{"compound": "hydroxylated monoclinic HfO2 (-111) facet with 2.3 terminal OH and 2.3 μ-OH groups per nm²", "system": "surface Hf atom (bonded to 7 O; 1.8 Å below the adsorbate-free surface's top heavy atom) beside intact adsorbed AlMeCl2, coverage 0.76 per nm²", "method": "r2SCAN+rVV10", "remark": "a bond of the surface opens", "smallest bond length d(Hf–O) [Å]": 2.08, "longest Hf–O bond length [Å]": 2.35}